{"formula": "Pt2PN3", "sg": "P21", "xc": "HSE06", "calculated energy band gap [eV]": 1.00}
{"formula": "VFe5S8", "sg": "No. 6", "case": "under 5 GPa", "xc": "optB88-vdW", "calculated energy band gap [eV]": 0.00}
{"formula": "Ti5WFe4", "sg": "No. 123", "case": "under 4 GPa", "xc": "sX-LDA", "calculated energy band gap [eV]": 0.00}
{"formula": "VW3Se7Te", "sg": "No. 156", "xc": "HSE06+D3(BJ)", "remark": "doubtful", "calculated energy band gap [eV]": 0.21}
{"formula": "C8H18N2O4", "sg": "No. 12", "case": "under 1.5 GPa", "xc": "HSE06+D3(BJ)", "calculated energy band gap [eV]": 6.80}
{"formula": "CdHg2Zn2S5", "sg": "No. 160", "case": "under 2 GPa", "xc": "LAK", "calculated energy band gap [eV]": 1.02}
{"formula": "Zr4In2AlGa", "sg": "No. 65", "case": "under biaxial strain of +2% in the (001) plane", "xc": "optB88-vdW", "calculated energy band gap [eV]": 0.00}
{"formula": "RuAgF6", "sg": "No. 148", "xc": "PBEsol0", "calculated energy band gap [eV]": 3.01}
{"formula": "Rb2K2AuBr2Cl", "sg": "No. 10", "xc": "HSE06", "calculated energy band gap [eV]": 3.72}
{"formula": "PtNi2Cu2Al5", "sg": "P4mm", "xc": "r²SCAN-L", "calculated energy band gap [eV]": 0.00}
{"formula": "Sr4Zn2N2AsP", "sg": "No. 6", "xc": "PBEsol0", "calculated energy band gap [eV]": 2.21}
{"formula": "LiTaRuSi", "sg": "No. 216", "xc": "PBEsol+DMFT", "calculated energy band gap [eV]": 0.59}
{"formula": "Sc3SbTe2", "sg": "No. 12", "case": "Immm ordered phase", "xc": "r2SCAN", "calculated energy band gap [eV]": 0.00}
{"formula": "ordered In0.625Ga0.375Te", "sg": "No. 6", "xc": "SCAN", "calculated energy band gap [eV]": 0.00}
{"formula": "Al6S2OSe6", "sg": "No. 44", "xc": "HSE06", "calculated energy band gap [eV]": 3.84}
{"formula": "L12 Pt3Sn", "sg": "No. 221", "case": "uniaxially strained by +1% along [111]", "xc": "r2SCAN", "calculated energy band gap [eV]": 0.00}